Computed values

Ca3PtAl3 (space group C2/m)
functional: r²SCAN
elastic constant (C11): 77.3 GPa
elastic constant (C12): 33.3 GPa
elastic constant (C13): 33.5 GPa
elastic constant (C22): 53.9 GPa
elastic constant (C23): 44.0 GPa
elastic constant (C33): 94.2 GPa

Sc6PTe5 (space group C2/m)
functional: r²SCAN
elastic constant (C44): 43.9 GPa
elastic constant (C55): 44.8 GPa
elastic constant (C66): 34.5 GPa
elastic constant (C15): -9.7 GPa
elastic constant (C25): 7.3 GPa
elastic constant (C35): 0.4 GPa

VTiC2 (space group R-3m)
functional: r²SCAN
elastic constant (C11): 578 GPa
elastic constant (C12): 143 GPa
elastic constant (C13): 157 GPa
elastic constant (C33): 567 GPa
elastic constant (C44): 225 GPa
elastic constant (C14): 18.8 GPa

Cd2SrGe2 (space group I4/mmm)
functional: r²SCAN
elastic constant (C11): 99.7 GPa
elastic constant (C12): 19.0 GPa
elastic constant (C13): 43.9 GPa
elastic constant (C33): 75.7 GPa
elastic constant (C44): 10.5 GPa
elastic constant (C66): 17.1 GPa

La4PSeS2 (space group P2/m)
functional: r2SCAN+rVV10
elastic constant (C46): 27.6 GPa

FeInAlF6 (space group C2)
functional: r2SCAN+U
elastic constant (C11): 80.6 GPa
elastic constant (C12): 51.8 GPa
elastic constant (C13): 24.9 GPa
elastic constant (C22): 87.1 GPa
elastic constant (C23): 26.1 GPa
elastic constant (C33): 43.1 GPa

Sn2AgSr2 (space group C2/m)
functional: r²SCAN
elastic constant (C44): 30.9 GPa
elastic constant (C55): 26.6 GPa
elastic constant (C66): 26.2 GPa
elastic constant (C15): 5.3 GPa
elastic constant (C25): 3.3 GPa
elastic constant (C35): 4.0 GPa

Ir6ZrSc5 (space group Immm)
functional: r²SCAN
remark: elastically unstable
elastic constant (C11): 291 GPa
elastic constant (C12): 136 GPa
elastic constant (C13): 118 GPa
elastic constant (C22): 272 GPa
elastic constant (C23): 136 GPa
elastic constant (C33): 291 GPa

Ni3CrAs4 (space group P2/m)
functional: r²SCAN
elastic constant (C46): -1.7 GPa

MnCaO2 (space group Fd-3m)
functional: r2SCAN+U
elastic constant (C11): 200 GPa
elastic constant (C12): 102 GPa
elastic constant (C44): 80.0 GPa

PdPt2In4 (space group R-3m)
functional: r²SCAN
elastic constant (C11): 110 GPa
elastic constant (C12): 97.5 GPa
elastic constant (C13): 94.3 GPa
elastic constant (C33): 152 GPa
elastic constant (C44): 42.9 GPa
elastic constant (C14): 3.6 GPa

YBiO2S (space group P21/m)
functional: r²SCAN
elastic constant (C44): 54.3 GPa
elastic constant (C55): 39.0 GPa
elastic constant (C66): 21.8 GPa
elastic constant (C15): -5.1 GPa
elastic constant (C25): -7.4 GPa
elastic constant (C35): -17.4 GPa

V3Ta4 (space group P6/mmm)
functional: r²SCAN
elastic constant (C11): 265 GPa
elastic constant (C12): 174 GPa
elastic constant (C13): 157 GPa
elastic constant (C33): 337 GPa
elastic constant (C44): 69.6 GPa

Bi4Ca4Sr3 (space group Immm)
functional: r2SCAN+rVV10
elastic constant (C11): 58.8 GPa
elastic constant (C12): 19.3 GPa
elastic constant (C13): 18.8 GPa
elastic constant (C22): 64.0 GPa
elastic constant (C23): 16.0 GPa
elastic constant (C33): 66.8 GPa

Mo4WV (space group Cmmm)
functional: r²SCAN
elastic constant (C44): 102 GPa
elastic constant (C55): 161 GPa
elastic constant (C66): 102 GPa

Ga3AgCa4 (space group Pmm2)
functional: r²SCAN
elastic constant (C44): 31.0 GPa
elastic constant (C55): 21.4 GPa
elastic constant (C66): 35.5 GPa

Ga2Ba3Sb4 (space group C2/m)
functional: r2SCAN+rVV10
elastic constant (C44): 14.0 GPa
elastic constant (C55): 21.2 GPa
elastic constant (C66): 20.1 GPa
elastic constant (C15): 2.5 GPa
elastic constant (C25): 0.3 GPa
elastic constant (C35): 4.2 GPa

Pt2Ca2Si (space group Fdd2)
functional: r²SCAN
elastic constant (C11): 148 GPa
elastic constant (C12): 70.1 GPa
elastic constant (C13): 59.3 GPa
elastic constant (C22): 150 GPa
elastic constant (C23): 51.8 GPa
elastic constant (C33): 114 GPa

HgZnSe2 (space group Cm)
functional: r2SCAN+rVV10
elastic constant (C46): 6.6 GPa

CuY6Se3S2 (space group C2/m)
functional: r²SCAN
elastic constant (C46): 18.7 GPa

Ti2Cr2LaCa3O12 (space group P1)
functional: r2SCAN+U
elastic constant (C11): 328 GPa
elastic constant (C12): 130 GPa
elastic constant (C13): 125 GPa
elastic constant (C22): 311 GPa
elastic constant (C23): 112 GPa
elastic constant (C33): 341 GPa

Al3Pt2IrZr3 (space group P-62m)
functional: r²SCAN
elastic constant (C11): 205 GPa
elastic constant (C12): 156 GPa
elastic constant (C13): 137 GPa
elastic constant (C33): 228 GPa
elastic constant (C44): 77.2 GPa

Sc3SiC (space group P4/mbm)
functional: r²SCAN
elastic constant (C11): 228 GPa
elastic constant (C12): 63.6 GPa
elastic constant (C13): 52.6 GPa
elastic constant (C33): 233 GPa
elastic constant (C44): 82.1 GPa
elastic constant (C66): 105 GPa

Zn3Ca3Te2O12 garnet
functional: r²SCAN
elastic constant (C11): 206 GPa
elastic constant (C12): 77.6 GPa
elastic constant (C44): 60.6 GPa